Within r2SCAN with HSE06 band edges, an O vacancy in β-hafnium molybdate (8f (0.13, 0.46, 0.66)) (remark: further charges may be stable) is found to have a FWHM at 300 K of the luminescence from hole capture by a centre of charge +1 of 0.68 eV. Sr incorporated on the Si sublattice in 4H-silicon carbide (site 2a: 0 0 0) was studied in r2SCAN with HSE06 band edges (remark: further charges may be stable), where its emission linewidth at 300 K for electron capture by the 0 charge state equals 0.39 eV. Within r2SCAN with HSE06 band edges, the H interstitial in Ti2O(PO4)2 (space group P-1, #2) is found to have a FWHM at 300 K of the luminescence from hole capture by a centre of charge 0 of 0.76 eV. N incorporated on the S sublattice in Ca2P2S6 (space group P21/c, #14) (on the 4e position, fractional coordinates 0.08, 0.19, 0.93) was studied in r2SCAN with HSE06 band edges, where its emission linewidth at 300 K for electron capture by the 0 charge state equals 0.56 eV. Within r2SCAN with HSE06 band edges, a S vacancy in MgBeS2 (space group I-42d, #122) is found to have a FWHM at 300 K of the luminescence from hole capture by a centre of charge +1 of 0.65 eV. Within DD-RSH-CAM, C incorporated on the Y sublattice in bixbyite yttrium(III) oxide (24d: 0.28, 0, 0.25) is found to have a FWHM at 300 K of the luminescence from hole capture by a centre of charge -2 of 0.98 eV. Sb incorporated on the Sn sublattice in Ag2BeSnS4 (space group I-4, #82) was studied in r2SCAN with HSE06 band edges, where its FWHM at 300 K of the luminescence from hole capture by a centre of charge 0 equals 0.35 eV. Zr incorporated on the Y sublattice in Y3CuGeS7 (space group P63, #173) was studied in r2SCAN with HSE06 band edges, where its FWHM at 300 K of the luminescence from hole capture by a centre of charge 0 equals 0.31 eV. Within r2SCAN with HSE06 band edges, C incorporated on the N sublattice in Ag3NSeO3 (space group R3c, #161) is found to have a FWHM at 300 K of the luminescence from hole capture by a centre of charge -1 of 0.31 eV. Within r2SCAN with HSE06 band edges, In on Ag's site in Ag2InGaO4 (space group P-3m1) (remark: further charges may be stable) is found to have a FWHM at 300 K of the luminescence from hole capture by a centre of charge +1 of 0.38 eV. N vacancy in InGa7N8 (space group Cm) (site 2a at 0.69 0 0.0) was studied in r2SCAN with HSE06 band edges (remark: further charges may be stable), where its emission linewidth at 300 K for electron capture by the +3 charge state equals 0.50 eV. Cl incorporated on the O sublattice in silver ditungstate (Ag2W2O7) (space group P-1, #2) (lattice site 2i, frac. coords [0.17, 0.51, 0.7]) was studied in r2SCAN with HSE06 band edges, where its FWHM at 300 K of the luminescence from hole capture by a centre of charge 0 equals 0.51 eV. Within r2SCAN+rVV10 with HSE06 band edges, Dy incorporated on the Ag sublattice in BaAgTeF (space group P4/nmm, #129) is found to have a FWHM at 300 K of the luminescence from hole capture by a centre of charge +1 of 0.40 eV. Within r2SCAN with HSE06 band edges, Mg incorporated on the Al sublattice in orthorhombic trilithium hexafluoroaluminate (remark: further charges may be stable) is found to have an emission linewidth at 300 K for electron capture by the 0 charge state of 0.92 eV. A native S interstitial in spinel magnesium scandium sulfide was studied in r2SCAN with HSE06 band edges, where its emission linewidth at 300 K for electron capture by the +1 charge state equals 0.41 eV. A Sb-on-Ge antisite in chalcopyrite MgGeSb2 was studied in r2SCAN+rVV10 with HSE06 band edges, where its FWHM at 300 K of the luminescence from hole capture by a centre of charge 0 equals 0.19 eV. Within r2SCAN with HSE06 band edges, Cr incorporated on the Al sublattice in ordered AlSb0.125As0.875 (space group F-43m, #216) (on the 16e position, fractional coordinates 0.13, 0.13, 0.13) is found to have a FWHM at 300 K of the luminescence from hole capture by a centre of charge -1 of 0.21 eV. K incorporated on the Ba sublattice in tetragonal barium yttrium tantalate was studied in r2SCAN with HSE06 band edges, where its emission linewidth at 300 K for electron capture by the 0 charge state equals 0.70 eV. W on V's site in Ba3V2O8 (space group R-3m) was studied in r2SCAN with HSE06 band edges, where its FWHM at 300 K of the luminescence from hole capture by a centre of charge 0 equals 0.69 eV. F incorporated on the O sublattice in CaGe(BO3)2 (space group R-3, #148) was studied in r2SCAN with HSE06 band edges, where its FWHM at 300 K of the luminescence from hole capture by a centre of charge -1 equals 0.88 eV. A Li vacancy in α-spodumene (LiAlSi2O6) was studied in r2SCAN with HSE06 band edges (remark: further charges may be stable), where its emission linewidth at 300 K for electron capture by the 0 charge state equals 0.88 eV. Within r2SCAN with HSE06 band edges, S vacancy in BaAl4S7 (space group Pmn21) (site 2a at 0 0.86 0.52) (remark: further charges may be stable) is found to have an emission linewidth at 300 K for electron capture by the +2 charge state of 0.63 eV. Within r2SCAN with HSE06 band edges, V on Zn's site in La2ZnPdO6 (space group P21/c) (remark: further charges may be stable) is found to have a FWHM at 300 K of the luminescence from hole capture by a centre of charge +2 of 0.41 eV. N incorporated on the S sublattice in calcium indium sulfide (CaIn2S4) (space group Cccm, #66) (8l site at (0.21, 0.93, 0)) was studied in r2SCAN with HSE06 band edges (remark: further charges may be stable), where its emission linewidth at 300 K for electron capture by the 0 charge state equals 0.57 eV.